DFT results

HfZrN2 in P-3m1, #164, ordered P-3m1 structure with 25% unlike-atom pairs by revPBE → electronic DOS in a window of about ±0.4 eV centered on the Fermi energy 0.270 states/eV per atom, energy per atom referenced to the P3m1 atomic arrangement 0.587 meV/atom